Within RPBE, Cl diffusion along the Σ13 (431)[-111] symmetric tilt grain boundary in fcc Cu (remark: the same calculation in r2SCAN missed its lab check; may depend on the cell's width) is found to have a chlorine interstitial or interstitialcy migration barrier in the [-111] direction of 1.30 eV.